DFT results

- orthorhombic Al2AsP (space group Pmc21, #26): GFN1-xTB (tight binding) AlAs–AlP mixing energy (P63mc endmembers as reference) -28.97 meV atom⁻¹